With r²SCAN, we obtain for Cr at the (10-11)[1-210] symmetric tilt grain boundary in hcp Ru (substituting on the most open Ru site, one solute atom per 0.66 nm²) (remark: this method missed its lab check) a segregation energy from a substitutional site in bulk Ru (negative if bound) of 0.01 eV.